Simulation summary

scalar-relativistic r²SCAN gives a free pair of neutral chromium and xenon atoms (lowest-lying state found, classical elastic scattering, repulsive part of the interaction, vs. relative kinetic energy) (remark: not checked against measurements) a momentum-transfer cross section (at 100 eV) of 4.77 Å², a momentum-transfer cross section (at 300 eV) of 2.90 Å², a momentum-transfer cross section (at 1000 eV) of 1.50 Å² and a momentum-transfer cross section (at 3000 eV) of 0.782 Å².